Simulation summary

## Ga2In3MgO8 [Imm2]
MACE-MPA-0 (machine-learned potential) results
ΔEf: -1.9 eV atom⁻¹

## MgHgS2 [Cm]
HSE06 results
ΔEf: -0.9 eV atom⁻¹

## BrCs3F2 [P-3m1]
r²SCAN+SOC results
ΔEf: -2.6 eV atom⁻¹

## Ga2Al3As4Sb [R3m]
LDA results
remark: doubtful: it includes the strain energy of another functional's geometry
ΔEf: -0.3 eV atom⁻¹

## ordered In1.5Ga0.5S3 [R3]
HSE06 results
ΔEf: -0.6 eV atom⁻¹

## InLiPtZr [F-43m]
PBEsol results
ΔEf: -0.8 eV atom⁻¹

## GeTe4Ti [P21212]
r2SCAN results
ΔEf: -0.3 eV atom⁻¹

## ordered BaIn0.5Ga1.5 [Cm]
PET-OMat-S (machine-learned potential) results
ΔEf: -0.5 eV atom⁻¹

## CuTa2W [Fm-3m]
SevenNet-0 (machine-learned potential) results
ΔEf: 0.1 eV atom⁻¹

## As3ScSe4Te2 [Cm]
r2SCAN results
remark: doubtful: it includes the strain energy of another functional's geometry
ΔEf: -0.5 eV atom⁻¹

## Hf5Cu [P4/mmm]
optB88-vdW results
remark: doubtful: it includes the strain energy of another functional's geometry
ΔEf: 0.0 eV atom⁻¹

## Al4As3B2P3 [P3m1]
mBEEF results
ΔEf: -0.3 eV atom⁻¹